Calculated properties

Formula	Symmetry	Theory	Remark	Result
AlKS2	P-4m2	GAM	doubtful	harmonic average of the effective mass of holes over crystal directions 1.823 mₑ
InOSe2Y	P4/nmm	HSE06	doubtful	harmonic average of the effective mass of holes over crystal directions 0.797 mₑ
Cu3O2Rb	P-3m1	r2SCAN	-	harmonic average of the effective mass of holes over crystal directions 0.837 mₑ
Cs2PbCl2At2	I4/mmm	PBEsol	-	harmonic average of the effective mass of holes over crystal directions 0.599 mₑ; GH 5.06 GPa; polycrystalline Young's modulus (Hill) 13.60 GPa; elastic constant C11 38.53 GPa; elastic constant C12 8.39 GPa
SrCa2Te2Se	C2/m	r2SCAN	-	harmonic average of the effective mass of holes over crystal directions 0.400 mₑ; formation energy referenced to the P-3m1 phases of SrCa2Te3 and SrCa2Se3 21.29 meV atom⁻¹
Br2Cl2Cs2Zn	I4/mmm	r2SCAN-L	doubtful	harmonic average of the effective mass of holes over crystal directions 2.220 mₑ
Na2MoOBr5	I4mm	PBEsol	not the ground state	harmonic average of the effective mass of holes over crystal directions 1.706 mₑ; largest local spin magnetic moment μ_spin 0.444 μ_B
AsCa2MgSb	Cmc21	r2SCAN	-	harmonic average of the effective mass of holes over crystal directions 0.296 mₑ; GH 29.48 GPa; polycrystalline Young's modulus (Hill) 71.95 GPa; Poisson's ratio (Hill) 0.220; longitudinal wave speed cL in a polycrystal 4.730 km/s
Cs3KH3Br	Pmmm	r2SCAN	doubtful	harmonic average of the effective mass of holes over crystal directions 1.868 mₑ
O8SSb6	R-3	AM05	-	harmonic average of the effective mass of holes over crystal directions 1.040 mₑ
SbScSnTe4	R3m	SCAN+rVV10	-	harmonic average of the effective mass of holes over crystal directions 0.679 mₑ
RbCd2BO3Cl2	R32	PBEsol	-	harmonic average of the effective mass of holes over crystal directions 2.117 mₑ; GH 8.55 GPa; polycrystalline Young's modulus (Hill) 22.82 GPa; elastic constant C11 57.81 GPa; elastic constant C12 24.17 GPa; elastic constant C13 14.87 GPa
AgAuGa2Se4	I-4	r2SCAN	doubtful: the gap is so narrow that the bands may be inverted	harmonic average of the effective mass of holes over crystal directions 0.093 mₑ
RaSrBr4	R-3m	LDA	-	harmonic average of the effective mass of holes over crystal directions 1.037 mₑ
Ba2O5RbTa	Immm	mBEEF	doubtful	harmonic average of the effective mass of holes over crystal directions 4.095 mₑ
Cl5K2Sc	P4/mmm	SCAN+rVV10	doubtful	harmonic average of the effective mass of holes over crystal directions 1.372 mₑ
Be3CdSeTe3	R3m	r2SCAN	-	harmonic average of the effective mass of holes over crystal directions 0.386 mₑ
Al2BaBi2O7	R32	TASK	doubtful	harmonic average of the effective mass of holes over crystal directions 1.887 mₑ
HgKSbSr	F-43m	HLE16	-	harmonic average of the effective mass of holes over crystal directions 0.533 mₑ
Sr2LaTaO6	R-3	PBEsol	doubtful	harmonic average of the effective mass of holes over crystal directions 3.119 mₑ
AuBa2O6Sc	Fm-3m	HSE06	doubtful	harmonic average of the effective mass of holes over crystal directions 3.378 mₑ
K2PbSe2	P-3m1	TASK	doubtful	harmonic average of the effective mass of holes over crystal directions 1.877 mₑ
In2Se5	I4/m	PBEsol	-	harmonic average of the effective mass of holes over crystal directions 0.511 mₑ; GH 16.53 GPa; polycrystalline Young's modulus (Hill) 40.20 GPa; elastic constant C11 49.62 GPa; elastic constant C12 -0.35 GPa
Al3GaIn2N6	P31m	TASK	-	harmonic average of the effective mass of holes over crystal directions 0.613 mₑ
Li3NaSe2	P-4m2	WC	-	harmonic average of the effective mass of holes over crystal directions 0.664 mₑ
CaInLiS3	C2/m	PBEsol	doubtful: two programs disagree under PBEsol	harmonic average of the effective mass of holes over crystal directions 0.846 mₑ
Cd6S7Zn	R3m	PBEsol	-	harmonic average of the effective mass of holes over crystal directions 0.305 mₑ; GH 18.73 GPa; polycrystalline Young's modulus (Hill) 51.12 GPa; elastic constant C11 91.80 GPa; elastic constant C12 48.70 GPa
ZrSi2C3	Imm2	LDA	-	harmonic average of the effective mass of holes over crystal directions 0.795 mₑ
AlN6Sc5	P2/m	r2SCAN	-	harmonic average of the effective mass of holes over crystal directions 0.373 mₑ; GH 161.9 GPa; polycrystalline Young's modulus (Hill) 389.3 GPa; Poisson's ratio (Hill) 0.202; longitudinal wave speed cL in a polycrystal 10.12 km/s
Al2BIn2Sb5	Imm2	r2SCAN	doubtful: the gap is so narrow that the bands may be inverted	harmonic average of the effective mass of holes over crystal directions 0.069 mₑ
AuRb3SSe	R3c	r2SCAN	doubtful	harmonic average of the effective mass of holes over crystal directions 4.785 mₑ
Ca2KRbSb2	P4mm	WC	doubtful	harmonic average of the effective mass of holes over crystal directions 2.305 mₑ